CaF2-type nickel disilicide, (001) in-plane biaxial strain of +2% by GGA-PBEsol (remark: without LO-TO splitting) -> highest-frequency Γ mode without LO–TO splitting 360 cm⁻¹
TiV$_4$W (F$\bar{4}$3m), (001) in-plane biaxial strain of +1% by HSE -> calculated VBM–CBM gap 0.00 eV
SrLaPd2 (P4/mmm) by r²SCAN+SOC -> ΔE$_f$ -0.71 eV atom⁻¹
CsBa$_2$O$_6$At (R$\bar{3}$), keeping the RbBa$_2$O$_6$At lattice by GGA-PBEsol (remark: without LO-TO splitting) -> highest-frequency Γ mode without LO–TO splitting 649 cm⁻¹
Tl$_3$TeI (C2/m) by r²SCAN+SOC -> directional harmonic mean hole mass ⟨1/m$_h$*⟩⁻¹ 0.364 mₑ
Sn$_3$C (P$\bar{3}$m1) by DFT-LDA -> atomic volume 22.7 Å3/atom
MgBeGe$_2$As$_2$P$_2$ (C2) by optPBE-vdW -> directional harmonic mean hole mass ⟨1/m$_h$*⟩⁻¹ 0.219 mₑ, formation energy referenced to the I$\bar{4}$ phases of MgBeGe$_2$P$_4$ and MgBeGe$_2$As$_4$ 5.638 meV/atom
BeCd$_4$Te$_5$ (I$\bar{4}$) by PET-OMat-S (machine-learned potential) -> stiffness matrix element C44 22.44 GPa, ν (Hill average) 0.311, polycrystalline P-wave velocity 3.308 km/s, transverse acoustic velocity v$_T$ in polycrystalline form 1.732 km/s, Debye temperature Θ$_D$ from the average sound velocity 179.8 K
InB$_3$As$_2$Sb$_2$ (R3m) by HSE -> atomic volume 19.1 Å3/atom
ordered Cu$_2$ZnSi$_{0.5}$Ge$_{0.5}$Se$_{2.5}$S$_{1.5}$ (P1) by TM -> electron band mass 0.14 mₑ
BaLuO$_6$Br (P312) by GGA-PBEsol -> ΔE$_f$ -1.54 eV atom⁻¹
Ca$_4$MgTe$_5$ (Immm), (001) in-plane biaxial strain of +1% by r²SCAN -> lowest zone-center optical phonon frequency (negative if imaginary) -64.89 cm⁻¹, average ε$_∞$ 6.157, orientationally averaged refractive index in the long-wavelength limit 2.481
Ag$_9$Cu (P4/mmm) by DFT-LDA -> calculated VBM–CBM gap 0.00 eV
TiMoNi (I4mm) by HSE (remark: doubtful: it includes the strain energy of another functional's geometry) -> ΔE$_f$ -0.04 eV atom⁻¹
MgZnTe2 (R3m) by r²SCAN -> atomic volume 31.1 Å3/atom
TeBr$_3$ (Cm), under 1 GPa pressure by HSE06+D3 -> longest Br–X distance (X = first-shell neighbor) 2.839 Å, relative volume variation -10.48 %